Simulation summary

Task: estimate the DFT (r2SCAN) result for GePb8C (space group #160) (remark: without LO-TO splitting).
Answer: highest zone-center phonon frequency 442 cm-1

Task: estimate the DFT (PBEsol) result for Zn4SeS2Te (space group #82) (remark: without LO-TO splitting).
Answer: highest zone-center phonon frequency 306 cm-1